Simulation summary

W3Co2Al3 (P-62m) | PBEsol (remark: without LO-TO splitting) | ω_max(Γ): 356 cm⁻¹
C3H6S (P2_1/c), under 3 GPa | rVV10 (remark: without LO-TO splitting) | ω_max(Γ): 3067 cm⁻¹
LiHfCoGe (F-43m) | PBEsol (remark: without LO-TO splitting) | ω_max(Γ): 462 cm⁻¹
Hf2ZrTiSi4 (Pm) | SevenNet-0 (machine-learned potential) (remark: without LO-TO splitting) | ω_max(Γ): 363 cm⁻¹
Y3Hg4Al2 (C2/m) | PBEsol (remark: without LO-TO splitting) | ω_max(Γ): 287 cm⁻¹
Sr3Al2In4 (C2/m) | PET-OMat-S (machine-learned potential) (remark: without LO-TO splitting) | ω_max(Γ): 247 cm⁻¹
Ca2MgAg4In3 (P-4m2) | PET-MAD-S 1.6 (machine-learned potential) (remark: without LO-TO splitting) | ω_max(Γ): 229 cm⁻¹
TaMoW2Co8 (P3m1) | PET-OMat-S (machine-learned potential) (remark: without LO-TO splitting) | ω_max(Γ): 387 cm⁻¹